{"compound": "TaSr2SbO6", "space_group": "P2_1/c", "method": "DFT (r2SCAN)", "density [g/cm³]": 6.66, "energy above competing phases [meV/atom]": 146, "cohesive energy [eV/atom]": 5.84}
{"compound": "Ga7Ni2Y2Ge", "space_group": "I4mm", "method": "DFT (r2SCAN)", "density [g/cm³]": 6.85, "energy above competing phases [meV/atom]": 16, "cohesive energy [eV/atom]": 3.99, "states at Fermi level [per eV per atom]": 0.31}
{"compound": "LaGeI", "space_group": "P-3m1", "method": "r2SCAN+rVV10", "density [g/cm³]": 5.78, "cohesive energy [eV/atom]": 4.54, "states at Fermi level [per eV per atom]": 0.364}
{"compound": "Ga2Rh3Na", "space_group": "P6/mmm", "method": "DFT (r2SCAN)", "density [g/cm³]": 7.72, "cohesive energy [eV/atom]": 4.17, "states at Fermi level [per eV per atom]": 0.486}
{"compound": "Tl5TmNa2", "space_group": "P4/mmm", "method": "DFT (r2SCAN)", "density [g/cm³]": 9.62, "energy above competing phases [meV/atom]": 39, "states at Fermi level [per eV per atom]": 0.43}
{"compound": "Au3PbSi", "space_group": "Amm2", "method": "DFT (PBEsol)", "density [g/cm³]": 13.27, "states at Fermi level [per eV per atom]": 0.353}
{"compound": "CaLi2SiTe4", "space_group": "I-42m", "method": "DFT (r2SCAN)", "density [g/cm³]": 4.22, "energy above competing phases [meV/atom]": 44, "cohesive energy [eV/atom]": 3.30}
{"compound": "CdAu", "space_group": "P-6m2", "method": "DFT (r2SCAN)", "density [g/cm³]": 13.44, "cohesive energy [eV/atom]": 2.38, "states at Fermi level [per eV per atom]": 0.282, "expt.": "CdAu (trigonal, P31m): density 14.02 g/cm³ (298 K, X-ray density, X-ray diffraction)"}
{"compound": "florenskyite (FeTiP)", "method": "DFT (r2SCAN)", "density [g/cm³]": 6.12, "cohesive energy [eV/atom]": 5.22, "states at Fermi level [per eV per atom]": 0.455}
{"compound": "BaRh2", "space_group": "Fd-3m", "method": "DFT (r2SCAN)", "density [g/cm³]": 9.39, "energy above competing phases [meV/atom]": 15, "cohesive energy [eV/atom]": 4.46, "states at Fermi level [per eV per atom]": 0.81}
{"compound": "In6Te2Se7", "space_group": "Cm", "method": "r2SCAN+rVV10", "density [g/cm³]": 5.70, "energy above competing phases [meV/atom]": 4, "cohesive energy [eV/atom]": 3.27}
{"compound": "Ir3CaB2", "space_group": "P6/mmm", "method": "DFT (r2SCAN)", "density [g/cm³]": 13.32, "cohesive energy [eV/atom]": 6.62, "states at Fermi level [per eV per atom]": 0.16}
{"compound": "CuS2", "space_group": "Pa-3", "method": "DFT (r2SCAN)", "density [g/cm³]": 4.38, "energy above competing phases [meV/atom]": 5, "cohesive energy [eV/atom]": 3.45, "states at Fermi level [per eV per atom]": 0.48, "expt.": "density 4.24 g/cm³ (pyrite type)"}
{"compound": "Be2B3P7O24", "space_group": "P2", "method": "r2SCAN+rVV10", "density [g/cm³]": 2.73, "energy above competing phases [meV/atom]": 40, "cohesive energy [eV/atom]": 5.82}
{"compound": "heterogenite-3R (CoO2H)", "method": "r2SCAN+U", "density [g/cm³]": 5.03, "expt.": "density 4.931 g/cm³ (heterogenite, calculated from X-ray cell)"}
{"compound": "Zn2NH2F3", "space_group": "P2_1/m", "method": "r2SCAN+rVV10", "density [g/cm³]": 3.90, "cohesive energy [eV/atom]": 3.56}
{"compound": "Ti4InN3", "space_group": "P6_3/mmc", "method": "DFT (PBEsol)", "density [g/cm³]": 6.25, "states at Fermi level [per eV per atom]": 0.25}
{"compound": "2H-CuYO2", "space_group": "P6_3/mmc", "method": "r2SCAN+rVV10", "density [g/cm³]": 5.05, "energy above competing phases [meV/atom]": 35, "cohesive energy [eV/atom]": 6.16}
{"compound": "TaNaB4", "space_group": "P6/mmm", "method": "DFT (r2SCAN)", "density [g/cm³]": 6.68, "energy above competing phases [meV/atom]": 2, "cohesive energy [eV/atom]": 6.07, "states at Fermi level [per eV per atom]": 0.08}
{"compound": "Cu2YSi2", "space_group": "I4/mmm", "method": "r2SCAN+rVV10", "density [g/cm³]": 5.85, "energy above competing phases [meV/atom]": -105, "cohesive energy [eV/atom]": 5.09, "states at Fermi level [per eV per atom]": 0.23}
{"compound": "Ni11P5", "space_group": "R3", "method": "DFT (r2SCAN)", "density [g/cm³]": 7.58, "cohesive energy [eV/atom]": 4.66, "states at Fermi level [per eV per atom]": 0.34}
{"compound": "Li2Hg2Te3", "space_group": "I-4m2", "method": "r2SCAN+rVV10", "density [g/cm³]": 6.38, "energy above competing phases [meV/atom]": 66, "cohesive energy [eV/atom]": 2.28}
{"compound": "HfZr", "space_group": "Pmma", "method": "DFT (r2SCAN)", "density [g/cm³]": 9.77, "energy above competing phases [meV/atom]": 32, "cohesive energy [eV/atom]": 6.02, "states at Fermi level [per eV per atom]": 0.66}
{"compound": "AlSc2O", "space_group": "P6_3/mmc", "method": "DFT (r2SCAN)", "density [g/cm³]": 3.53, "energy above competing phases [meV/atom]": 105, "cohesive energy [eV/atom]": 5.39, "states at Fermi level [per eV per atom]": 0.38}
{"compound": "ScZr", "space_group": "Pm-3m", "method": "DFT (r2SCAN)", "density [g/cm³]": 4.79, "energy above competing phases [meV/atom]": 193, "cohesive energy [eV/atom]": 4.68, "states at Fermi level [per eV per atom]": 2.17}
{"compound": "TaBaO2N", "space_group": "Pmc2_1", "method": "DFT (PBEsol)", "density [g/cm³]": 8.79}
{"compound": "cubic TbH2", "method": "DFT (r2SCAN)", "density [g/cm³]": 7.51, "energy above competing phases [meV/atom]": -26, "states at Fermi level [per eV per atom]": 0.22, "expt.": "density 7.4 g/cm³ (fluorite)"}
{"compound": "HfRbF5", "space_group": "P2_12_12_1", "method": "DFT (r2SCAN)", "density [g/cm³]": 4.99, "energy above competing phases [meV/atom]": 43, "cohesive energy [eV/atom]": 5.46}
{"compound": "ordered K2.5Li2.5Sb", "space_group": "P3m1", "method": "DFT (r2SCAN)", "density [g/cm³]": 1.63, "energy above competing phases [meV/atom]": 38, "cohesive energy [eV/atom]": 1.88, "states at Fermi level [per eV per atom]": 0.31}
{"compound": "KBC7", "space_group": "Amm2", "method": "DFT (r2SCAN)", "density [g/cm³]": 1.88, "energy above competing phases [meV/atom]": -57, "cohesive energy [eV/atom]": 6.83}
{"compound": "Ti3NaN4", "space_group": "Cmmm", "method": "DFT (r2SCAN)", "density [g/cm³]": 4.70, "cohesive energy [eV/atom]": 5.82, "states at Fermi level [per eV per atom]": 0.19}
{"compound": "ZrCaH6", "space_group": "Pm-3", "method": "DFT (r2SCAN)", "density [g/cm³]": 3.65, "cohesive energy [eV/atom]": 3.11}